Task: estimate the DD-PBE0 on HSE06 geometries result for a complex of beryllium at the gallium position and manganese at the gallium position (Be_Ga–Mn_Ga) in GaN (charge -1, spin 2, about Cs symmetry, nucleus: Ga with 4 N at 1.93 to 1.95 Å, 3.19 Å from the atom with the most spin, mean of 2 alike) (remark: the isotropic part lacks core polarization).
Answer: isotropic hf interaction constant a of ⁶⁹Ga 11.5 MHz and ⁶⁹Ga anisotropic hyperfine parameter b (A∥ = a + 2b) 0.78 MHz

Q: What does HSE06 give for Br on O's site in β-Ga2O3 (C2/m) (charge +2, spin 1/2, on the O site with 3 Ga at a mean 1.91 Å, about C1 symmetry, nucleus: Ga with 6 O at 1.90 to 2.08 Å, 2.08 Å from the atom with the most spin) (remark: this charge is never the stable one; the isotropic part lacks core polarization)?
A: The isotropic hf interaction constant a of ⁶⁹Ga is -32.2 MHz and the ⁶⁹Ga anisotropic hyperfine parameter b (A∥ = a + 2b) is -0.64 MHz.